Calculated properties

* HfTeSe4, bromine dopant on a selenium site (next to 2 Hf and 1 Te) in a sheet, 1 out of 24: AM05 (remark: doubtful) E_vac − E_F 4.51 eV
* Ta3Sn (Pm-3n), Pb substituting for Ta, 1 in 24: r2SCAN density of states N(E) averaged over approximately E_F ± 0.4 eV 0.695 states/eV per atom
* Zr2PdBi3 (P-4m2): HSE06 density of states N(E) averaged over approximately E_F ± 0.4 eV 0.459 states/eV per atom
* TlCdAsBr6 (P312): HISS+SOC calculated E_gap 3.24 eV
* Ti2MoGe2 (P4/mbm): PBEsol incompressibility 172 GPa
* BaIn2O4 (P21/m), Tl substituting for In (site 1 of 2), 1 in 8: r2SCAN substitutional energy 2.63 eV
* Sc2PtPd, (110)-oriented slab, thickness ≈ 9 Å: LDA E_vac − E_F 3.86 eV
* K2HOBr (P21/m): PBEsol average volume per atom 22.4 Å³ per atom
* La2GaAl2Si3 (Pm): PBEsol average volume per atom 20.1 Å³ per atom
* YCoGe2(100) slab (Cmcm), slab thickness = 10.2 Å: LDA density of states N(E) averaged over approximately E_F ± 0.2 eV 0.801 states/eV per atom
* Hf2CN (I41/amd): PET-OMat-S (machine-learned potential) average volume per atom 12.1 Å³ per atom
* LaIrGe(001) slab (P213), slab thickness = 12.9 Å: vdW-DF2 (remark: doubtful: it includes the strain energy of another functional's geometry) specific surface energy 1.08 J/m2
* Ca6SeTe5 (C2/m), bismuth dopant on a tellurium site (site 1 of 3), 1 out of 20: SOGGA11-X calculated E_LUMO − E_HOMO 2.178 eV, cell spin magnetic moment 1 μB, maximum local spin moment 0.354 μB
* IrNiSi (P4/nmm), neutral silicon-on-nickel antisite, 24-atom supercell, referenced to the pure elements: MACE-MPA-0 (machine-learned potential) formation energy 0.75 eV
* Cu2InGaSe4 (I-4): r2SCAN ΔE_f -0.47 eV atom⁻¹
* MoOBr4 (I4), chlorine dopant on an oxygen site, 1 out of 5: rVV10 cell spin magnetic moment 0.975 μB, maximum local spin moment 0.258 μB
* Hf2Ru6C (Fm-3m): PET-OMat-S (machine-learned potential) lowest zone-centre optic mode frequency (negative when imaginary) 94.45 cm^-1
* Cu2ZrSTe2 (P-1), neutral zirconium-on-copper antisite (next to 1 Cu, 2 S, 2 Te and 2 Zr), 24-atom supercell: PBEsol (remark: doubtful) cell spin magnetic moment 0.094 μB, maximum local spin moment 0.018 μB
* Pb4CdSeS2Te2 (C2/m): PBEsol ΔE_f -0.44 eV atom⁻¹
* Rb2CoI4 (P21/m), neutral missing iodine atom (site 1 of 3), 28-atom supercell: r2SCAN cell spin magnetic moment 11 μB, maximum local spin moment 2.487 μB
* NbRh (P2/m), (001) surface, 11.3 Å film: OFR2 density of states N(E) averaged over approximately E_F ± 0.2 eV 0.800 states/eV per atom
* Nb4InSiC2 (P-6m2), neutral Nb interstitial, 32-atom cell: optB88-vdW density of states N(E) averaged over approximately E_F ± 0.4 eV 0.428 states/eV per atom
* Y2Ni3TlGe4 (P-4m2): r2SCAN+rVV10 calculated E_gap 0.00 eV
* Ba5Zn4Ga(110) slab (P4/mmm), slab thickness = 11.3 Å: r2SCAN+SOC (remark: doubtful: it includes the strain energy of another functional's geometry) specific surface energy 0.46 J/m2
* MgZnMo2N4 (P-3m1), neutral missing molybdenum atom, 32-atom supercell: BLYP (remark: doubtful: the moment doesn't fit the electron count, so bands are partly filled on this k-mesh) cell spin magnetic moment 0.578 μB, maximum local spin moment 0.123 μB
* Nb4AsP3 (Pc), neutral Nb vacancy (next to 2 As and 4 P), 32-atom cell, from the pure elements: PET-OMAD-S (machine-learned potential) formation energy 3.42 eV
* MgPb2SSe2 (Imm2): PET-MAD-S 1.6 (machine-learned potential) lowest zone-centre optic mode frequency (negative when imaginary) 26.78 cm^-1
* Mg6YAg4 (P-6m2), lithium dopant on a magnesium site (13-fold site), 1 out of 18: SevenNet-l3i5 (machine-learned potential) substitutional energy 0.04 eV
* SrNiGe2(100) slab (Cmmm), slab thickness = 4.1 Å: WC (remark: doubtful: it includes the strain energy of another functional's geometry) specific surface energy 1.07 J/m2
* GdPtP(11-20) slab (P-6m2), slab thickness = 6.2 Å: PBEsol nearest-neighbor distance averaged over all atoms 2.545 Å, film thickness t from the outermost nuclear positions 4.408 Å, shortest interatomic distance 2.352 Å
* NaLiTa2Te4 (C2/m): r2SCAN average volume per atom 24.0 Å³ per atom
* Fe4Co4Ni5 (I4/m), neutral missing nickel atom (next to 4 Fe and 8 Ni), 26-atom supercell: AM05 density of states N(E) averaged over approximately E_F ± 0.4 eV 0.985 states/eV per atom, near-E_F spin polarization -59.52 %, cell spin magnetic moment 40.73 μB, maximum local spin moment 2.795 μB